First-principles data

## C2 Sc2 Ti1 [No. 15]
r2SCAN+SOC results
average DOS within approximately ±0.2 eV of the Fermi level: 0.470 states/eV per atom

## AgCuAl6 [Fm-3m]
r²SCAN results
remark: doubtful
average DOS within approximately ±0.2 eV of the Fermi level: 0.398 states/eV per atom

## C1 Si4 [No. 12]
r²SCAN results
average DOS within approximately ±0.2 eV of the Fermi level: 0.060 states/eV per atom

## Ba1 Ca1 Sr4 [No. 123]
SCAN+rVV10 results
average DOS within approximately ±0.2 eV of the Fermi level: 1.214 states/eV per atom

## Cd4 Se5 Sn1 [No. 139], on the lattice of Cd4SnS5
TM results
average DOS within approximately ±0.2 eV of the Fermi level: 0.165 states/eV per atom

## TiTaAlC [P-6m2]
GGA-PBEsol results
average DOS within approximately ±0.2 eV of the Fermi level: 0.359 states/eV per atom
energy relative to the P63mc phase: 1.01 meV/atom

## Cu3 In1 [No. 139], on the lattice of Cu3Al
HSE06 results
average DOS within approximately ±0.2 eV of the Fermi level: 0.215 states/eV per atom
average Fermi velocity: 15.11 10⁵ m/s

## Ge3 Ir2 Ti3 [No. 189]
r²SCAN results
average DOS within approximately ±0.2 eV of the Fermi level: 0.684 states/eV per atom